First-principles data

* Cr$_{2}$ScSi$_{2}$ (I4/mmm): r2SCAN net moment 0.00 μB/atom
* La2YRhO6 (R-3): r2SCAN computed band gap 2.43 eV
* Co$_{5}$SiP$_{2}$ (Pbam): r²SCAN+rVV10 largest atomic moment 0.95 μB, magnetisation 0.43 T, size of the spin polarisation at Fermi level 34 %, lead of parallel spins over the best other order 23 meV per magnetic atom
* TcMoLi$_{2}$O$_{6}$ (R3): r²SCAN+U density 5.03 g/cm³, energy above competing phases 73 meV/atom